trigonal HfMo2O8 (P-3m1), -3.6% biaxial strain in the (0001) plane, other dimensions held by HSE06+D3 => calculated band gap 4.85 eV
triclinic ordered Zn1.5Cd0.5BiPN4 (P1), on the lattice of Zn3CdIn2P2N8 by HISS => calculated band gap 2.60 eV